Computed values

When O3-ScNaO<sub>2</sub> (space group #166) is calculated with DFT (r2SCAN), the shortest Sc–O bond length is 2.13 Å and the shortest Na–O bond length is 2.42 Å. When tetragonal ZnHgMg<sub>2</sub>S<sub>4</sub> (space group #121) is calculated with DFT (r2SCAN), the highest polar longitudinal optical phonon frequency is 398 cm^-1. When holes in Ti2NiRuSb2 (space group I-42d) is calculated with r²SCAN with spin–orbit coupling (remark: The undoped crystal's own electrons and holes change the coefficient by 10 μV/K or more up to 10¹⁹ per cm³ at 600 K and up to 10²⁰ at 900 K, and the second set's often at heavier doping and lower temperature too. Those values, of which some even have their sign reversed, hang on the gap, and on giving electrons and holes the same relaxation time. HSE06 gives these bands a gap of 0.75 eV), the (S²σ/τ)_max at room temperature subject to abs(S) ≥ 100 μV/K is 9.8 ×10¹⁰ W/(m K² s). When CsCoScSe3 (space group Cmcm) (at 300 K) is calculated with r²SCAN+rVV10, the frequency ω at which the normalized cumulative κ<sub>L</sub> of 100 nm grains reaches 50% is 61 cm^-1 and the frequency ω at which the normalized cumulative κ<sub>L</sub> of 100 nm grains reaches 90% is 191 cm^-1.